Simulation summary

[r²SCAN+rVV10] bare Ru(0001), reaction Ru(tmm)(CO)3 → C7H5O3Ru* + H* (by C-H scission; Ru(tmm)(CO)3 = tricarbonyl(trimethylenemethane)ruthenium) at a full inhibitor layer of acetic acid (bound by AcOH → C2H3O2* + ½ H2; 7.6 per nm²), less one molecule per cell,, 1.57 nm² cell: transition-state Bader charge of the reacting Ru atom = 0.14 e, transition-state Bader charge of the reacting C atom = -0.34 e, transition-state Bader charge of the reacting H atom = 0.02 e